compound & space group & system & theory & remark & result \\
\hline
non-crystalline Nb2O5 & - & reaction Nb-O + H2S → Nb-SH + H-O of one molecule with one Nb-O bond, a single typical 2.01 Å bond between the attacked Nb (bound to 5 O) and the leaving O (bound to 2 Nb, bond angle 141°) & transition-state theory on r²SCAN+rVV10 & not checked against measurements; a learned potential made the glass; other bonds change too; may be several orders of magnitude too high; the search is unsure in glasses with a metal; includes the molecule's move from another atom, where it may react more easily; the attacked bond doesn't fully break; no tunnelling or back reaction & log10(k/s⁻¹) at 25 °C, with the molecule already next to the bond -3.3 \\
added Rh atom in a-Ga2O3 & - & mean over the most stable site of each cell & DD-PBE0 on r²SCAN geometries & not checked against measurements; a learned potential made the glass; charge or spin leaves the guest in some cells; an electronic state is unsure; this method may prefer other sites & (0/+1) defect level above the top of the valence band 4.16 eV; acceptor ionization energy (-1/0) 4.63 eV \\
InAlP2 & P-4m2, tetragonal & Ru_In & DD-RSH-CAM & - & distance between Ru and its nearest neighbor P in the +1 charge state 2.28 Å; ruthenium displacement from the lattice site in the +1 charge state 0.02 Å; distance between Ru and its nearest neighbor P in the 0 charge state 2.31 Å; ruthenium displacement from the lattice site in the 0 charge state 0.02 Å; distance between Ru and its nearest neighbor P in the -1 charge state 2.31 Å; ruthenium displacement from the lattice site in the -1 charge state 0.01 Å \\
the aqueous cleavage of the Si-N bond of Si(NH2)F2-N(SiH3)2 (a cluster model of silicon nitride) by HF with H3PO4 & - & 3 further explicit waters, etchant at 1 mol/L, its parts already together, associative path & PBE0-D3(BJ)/SMD//B3LYP-D4 & this method missed its lab check; the change with temperature is unreliable; another of the molecules may react from a side branch more easily; rough, as its top isn't a saddle; ωB97M-V's Si-N barriers are far below those from measured etch rates & log10 k (Eyring, per bond, k in s⁻¹, 80 °C, 1 M preassociated etchant) 8.3; log10 k (Eyring, per bond, k in s⁻¹, 160 °C, 1 M preassociated etchant) 7.3 \\
the reaction RuCl4* → RuCl3* + Cl* on Ru(0001) precovered with 7.9 CO per nm² & - & 1.02 nm² cell & rev-vdW-DF2 & this method missed its lab check on clean surfaces' barriers & E_TS − E_IS, with the adsorbed reactant as initial state 0.36 eV; saddle-point energy with respect to the gaseous reactant -3.88 eV; transition-state destabilization relative to the clean surface, both energies referenced to the gas (positive = less stable) 2.03 eV \\
interstitial H in amorphous In-Ga oxide (In:Ga = 3:1) & - & 180-atom sample no. 4, Fermi level at the conduction band minimum, against ½H2 & HSE06 & a learned potential made the glass; not checked against measurements; corrected for the glass's own relaxation & minimum formation energy among the sites for charge +1 -1.26 eV \\
individual Co adatom at the Au(111) B-step with triangular microfacets & - & - & transition-state theory on r²SCAN+rVV10 & this method missed its lab check on barriers; the prefactor is assumed, and may be tenfold off; only a scale, as the barrier is under 3 kT & step-edge exchange rate per path for adatom descent at 25 °C 8.7e+10 s⁻¹; step-edge exchange rate per path for adatom descent at 100 °C 1.6e+11 s⁻¹; step-edge exchange rate per path for adatom descent at 250 °C 3.1e+11 s⁻¹; step-edge exchange rate per path for adatom descent at 400 °C 4.5e+11 s⁻¹ \\
SiO2 on Si(001) under 1.5% biaxial compression & - & Si vacancy (charge 0; 7.7 Å into the Si from the interface; nearest its centre are Si at 1.9 Å, Si at 2.0 Å and Si at 2.1 Å) in a stack & PBEsol on HSE06 geometries & atoms' shifts narrowly missed their lab check; one small model of the interface & change in Si 2p binding energy on introducing the defect (initial-state model, 6-atom average for the lower-valued of 2 kinds of site 3.8 Å from the defect centre) -0.04 eV; defect-induced Si 2p XPS binding energy shift in the initial-state approximation for the one atom of the higher-valued of 2 types located 3.8 Å from the center of the defect 0.01 eV; change in initial-state Si 2p binding energy caused by the defect at one atom 3.9 Å from its centre -0.05 eV; change in initial-state Si 2p binding energy caused by the defect at one atom 4.3 Å from its centre -0.02 eV \\
C on O's site near the interface of amorphous Al2O3 on β-Ga2O3(-201) & - & 0.8 Å inside β-phase Ga2O3 from interface #1 & HSE06 & one site in one model; the defect moves or rebonds away from this site; includes a wider rearrangement of the stack; this method missed its lab check & Fermi-level position of the +6/+4 charge-state crossover above the β-Ga2O3 VBM 2.48 eV \\
vapour-phase ligand metathesis Cu[MeC(NiPr)2] + Al(C2H5)3 → Cu(C2H5) + Al[MeC(NiPr)2](C2H5)2 & - & iPr-amd: N,N'-diisopropylacetamidinate & ωB97X-D3(BJ) & - & interatomic distance R(Cu-C) of the newly created bond in the first product 1.92 Å; Mayer bond index for the Cu-C bond formed in the first product 1.09; Hirshfeld stockholder charge on the first product's copper atom 0.26 e; Al-N bond length in the second product (bond formed by the reaction) 1.94 Å; Mayer bond order of the second product's new aluminum–nitrogen bond 1.33; q(Al) (Hirshfeld, second product) 0.46 e \\
reaction SiH3Cl* → SiH2Cl* + H* on Si-terminated PtSi(011) (axes b < a < c) precovered with 3.8 CH3 per nm² & - & slab cell with a surface area of 1.58 nm² & r²SCAN+rVV10//rev-vdW-DF2 & not checked against measurements & ΔE_rxn (species adsorbed separately) -1.57 eV \\
dissociation of MoOCl4* into MoCl4* and O* on the Si-terminated (112) surface of tetragonal MoSi2 precovered with 16.9 Si/nm² & - & slab cell with a surface area of 1.24 nm² & harmonic transition-state theory on RPBE//rev-vdW-DF2 & the surface itself rearranges; the layer rearranges into a lower form than its reference; the layer has a lower arrangement that the search missed; counts from the reactant's rearranged layer; only an estimate, as no saddle converged & log10(k_1/s⁻¹), forward step, T = 200 °C 11.9; log10(k_1/s⁻¹), forward step, T = 300 °C 12.0; log10(k_1/s⁻¹), forward step, T = 400 °C 12.1; base-10 logarithm of the per-site reverse rate constant in s⁻¹ at 300 °C and unit coverages -0.1 \\
3C-SiC & F-43m & Mn on Si's site, net spin 3 μB at charge 0 and 4 μB at charge -1 & DD-r²SCAN & such values missed their lab check & structural relaxation energy of the q = 0 state from the atomic positions of the q = -1 state 0.32 eV; electron–phonon coupling strength (Huang–Rhys factor) in charge state 0, from the geometry of charge state -1 4.5; accepting-mode phonon energy ħΩ for charge state 0, along the 0/-1 configuration coordinate 62 meV; structural relaxation energy of the q = -1 state from the atomic positions of the q = 0 state 0.35 eV; electron–phonon coupling strength (Huang–Rhys factor) in charge state -1, from the geometry of charge state 0 4.7; accepting-mode phonon energy ħΩ for charge state -1, along the 0/-1 configuration coordinate 67 meV \\
reaction Ru(chd)(CO)3* → Ru(chd)(CO)2* + CO* on Al-terminated RuAl(100) precovered with 1.2 chd per nm² & - & 1.61 nm² cell, chd: 1,3-cyclohexadiene & optB88-vdW//rev-vdW-DF2 & the same calculation in rev-vdW-DF2 missed its lab check on clean surfaces' barriers; the saddle has no imaginary mode on a rigid slab; DFT didn't follow the whole path; it binds differently on the clean surface & transition-state destabilization relative to the clean surface, both energies referenced to the gas (positive = less stable) 0.44 eV \\
bixbyite In2O3 & Ia-3, cubic & N_O-W_In associate, lowest-energy configuration for each charge state & DD-r²SCAN & the pair may not be bound; not checked against measurements & lowest principal elastic dipole moment at charge +4 and E_F = E_v (positive sign: defect expands the lattice) 5.4 eV; elastic dipole tensor, middle principal component, q = +4, E_F at VBM, positive if the defect expands the lattice 10.8 eV; largest eigenvalue of the defect force-dipole tensor at charge +4, with the Fermi level at the valence band edge (positive when the defect expands the lattice) 11.7 eV \\
HO2⁻ cleavage of the Si–N bond in Si(NH2)(OH)2–N(SiH3)2 (Si3N4 cluster model) in aqueous solution, without O–O bond scission & - & associative pathway, 3 additional explicit waters, etchant concentration 1 mol/L & r²SCAN-D4/SMD//B3LYP-D4 & this method missed its lab check; the change with temperature is unreliable; ωB97M-V's Si-N barriers are far below those from measured etch rates & log10 of the Eyring rate constant per bond (s⁻¹) at 80 °C and 1 M etchant 4.8 \\